DFT results

Task: estimate the r²SCAN on HSE06 geometries result for the vacancy-N pair (V_Si–N_Si) in diamond cubic Si [Fd-3m] (charge 0, spin 1/2, about Cs symmetry, nucleus: Si with 4 Si at 2.35 to 2.37 Å, 3.82 Å from the atom with the most spin, mean of 2 alike).
Answer: integrated spin magnetization in the atom's Voronoi volume 0.037 electrons

Task: estimate the RPBE//rev-vdW-DF2 result for the reaction Cu(vtms)* → Cu* + vtms* on Al-terminated θ-CuAl2(001) (vtms: vinyltrimethylsilane, SiC5H12) (remark: the saddle has no imaginary mode on a rigid slab; the surface itself rearranges).
Answer: Ea from the adsorbed reactant 0.56 eV

Task: estimate the transition-state theory on r²SCAN+rVV10 result for a Ru self-adatom on Ru(0001) with 25 at.% Ta in the outermost layer (remark: not checked against measurements; functionals disagree on its spin; the added element's arrangement is assumed).
Answer: hop frequency per pathway in the easiest direction at 25 °C 2200 s⁻¹, hop frequency per pathway in the easiest direction at 100 °C 150000 s⁻¹, hop frequency per pathway in the easiest direction at 250 °C 1.7e+07 s⁻¹ and hop frequency per pathway in the easiest direction at 400 °C 2.5e+08 s⁻¹

Task: estimate the DD-PBE0 on HSE06 geometries result for interstitial O (O_i) in MgO [Fm-3m] (charge +1, spin 1/2, about C2h symmetry, nucleus: Mg with 6 O at 1.97 to 2.12 Å, 2.12 Å from the atom with the most spin, mean of 2 alike) (remark: the isotropic part lacks core polarization).
Answer: isotropic HFCC of magnesium-25 1.23 MHz and dipolar hyperfine constant b(²⁵Mg) with A∥ = a + 2b -0.50 MHz

Q: What does r²SCAN-D4//rev-vdW-DF2 give for solid Mo(C7H7O2)(allyl)(CO)2 (C7H7O2 has SMILES COC([O-])=C1C=CC=C1) (molecular crystal, space group C2/c, Z = 4 in the primitive cell) (remark: the same calculation in rev-vdW-DF2 missed its lab check on differences between like compounds)?
A: The electronic sublimation energy (no vibrational corrections) is 110.5 kJ/mol, the molar enthalpy of sublimation at T = 298 K, taken as the electronic sublimation energy minus 2RT is 105.6 kJ/mol and the D4 contribution to ΔE_sub (static) is 59.3 kJ/mol.

Q: What does HISS give for a Si dangling bond back-bonded to two O atoms and one Si atom near the SiO2/Si0.75Ge0.25(110) interface (Si0.75Ge0.25 strained to Si) (1.4 Å into the amorphous SiO2 from interface 1, total charge 0, reaction: Si-H + H2O → Si-OH + H2) (remark: one path at one site in one model; the products have a lower arrangement; not checked against measurements)?
A: The ΔE of the final state (reference: passivated site alone at q = 0 and free H2O) is -0.38 eV.

Q: What does DD-PBE0 on HSE06 geometries give for the vacancy-P pair (V_Si–P_Si) in 4H-SiC [P6_3mc] (4H polytype, charge -2, spin 1/2, on the hexagonal site of Si and the quasi-cubic site of Si, about C1 symmetry, nucleus: Si with 4 C at 1.83 to 1.91 Å, 1.83 Å from the atom with the most spin, the higher in isotropic coupling's size of 2 such) (remark: the isotropic part lacks core polarization)?
A: The ²⁹Si isotropic hyperfine coupling constant is 26.6 MHz and the anisotropic ²⁹Si hyperfine constant b (A∥ = a + 2b) is 0.96 MHz.

Q: What does HSE06 hybrid DFT give for the in-layer Te interstitial defect in free-standing ML 2H-MoTe2 (remark: the same atoms are lower as another defect; may be a broken-symmetry spin state; such sites, shapes and spins missed their lab check)?
A: The total spin magnetization for charge state -1 is 1 μB.

Q: What does RPBE//rev-vdW-DF2 give for the decomposition of surface-bound CH3CHCHCH2 to surface-bound CH2CHCHCH2 and hydrogen adatom on Rh(111)?
A: The Ea from the adsorbed reactant is 0.66 eV.

Q: What does r2SCAN meta-GGA give for a Zn atom (bonded to 4 O; 3.37 Å from the defect) at interstitial H (charge -1; as H on metal; nearest metals Zn at 1.7 Å, Zn at 1.7 Å, Zn at 2.6 Å, Ga at 2.6 Å and Zn at 3.4 Å) in amorphous gallium-zinc oxide (1:2 Ga:Zn) (remark: such values missed their lab check; a learned potential made the glass; usually not the lowest form at this charge)?
A: The ⁶⁷Zn quadrupolar coupling constant C_Q is 26.5 MHz and the quadrupolar asymmetry parameter ηQ is 0.69.

Q: What does rev-vdW-DF2 give for AlCl3 adsorbed on bare IrO2(110) (coverage 0.83 per nm², intact) (remark: partly dissociated, with a bond stretched by over 18%; the thin slab distorts)?
A: The length of the shortest adsorbate-to-surface Cl-Ir bond is 2.32 Å.

Q: What does r2SCAN meta-GGA give for an O atom (bonded to 1 In, 1 Ga and 2 Zn; 2.69 Å from the defect) at interstitial H (charge +1; as a hydroxyl; nearest metals Zn at 2.4 Å, In at 2.5 Å, Ga at 2.5 Å, Ga at 2.5 Å and Zn at 2.6 Å) in amorphous In-Ga-Zn oxide (In:Ga:Zn = 2:1:2) (remark: not checked against measurements; a learned potential made the glass; without the cell's charged background, about 0.2 eV higher per unit of positive charge; with the core hole its sign may differ)?
A: The O 1s XPS binding energy shift (initial-state approximation) referenced to the mean of all O sites in the defect-free film is 0.29 eV and the change in the atom's initial-state O 1s binding energy on introducing the defect is 0.05 eV.